Al3Sc (Pm-3m, cubic), Co_Al
functional: DFT (PBEsol)
remark: it's magnetic in only some functionals
local magnetic moment of the Co defect atom, positive when parallel to the cell's total moment: 0.00 μ_B